Simulation summary

Formula & Functional & Remark & Energy change of the surface reaction, each species adsorbed on its own [eV] \\
\hline
Ir(CH$_{2}$CHCH$_{2}$)$_{3}$(a) → Ir(CH$_{2}$CHCH$_{2}$)$_{2}$(CH$_{2}$CHCH)(a) + H(a) on IrAl(110)-Al/Ir & r²SCAN+rVV10//rev-vdW-DF2 & this method puts whole depositions too far uphill & -2.95 \\
the reaction CHC(O)O* → CO2* + CH* on Ru(10-11) & optB88-vdW//rev-vdW-DF2 & not checked against measurements & -0.84 \\